Calculated properties

We ran G0W0@r²SCAN on CaSc2O4 in Pnma and found that its calculated energy of the minimum direct gap above E_g in G₀W₀ with SO coupling is 0.00 eV.
When CdAlSbTe in R3m is calculated with G0W0@r²SCAN (with r²SCAN's spin-orbit coupling added), the calculated energy of the minimum direct gap above E_g in G₀W₀ with SO coupling is 0.00 eV.
We ran G0W0@r²SCAN (with r²SCAN's spin-orbit coupling added) on β-MgMoO4 and found that its calculated energy of the minimum direct gap above E_g in G₀W₀ with SO coupling is 0.04 eV.
We ran G0W0@r²SCAN (with r²SCAN's spin-orbit coupling added) on La3ScO6 in Ia-3 and found that its calculated energy of the minimum direct gap above E_g in G₀W₀ with SO coupling is 0.18 eV.
We ran G0W0@r²SCAN (with r²SCAN's spin-orbit coupling added) on LiInS2 in Pna21 and found that its calculated energy of the minimum direct gap above E_g in G₀W₀ with SO coupling is 0.00 eV.
We ran G0W0@r²SCAN (with r²SCAN's spin-orbit coupling added) on kesterite Ag2ZnGeS4 in I-4 and found that its calculated energy of the minimum direct gap above E_g in G₀W₀ with SO coupling is 0.00 eV.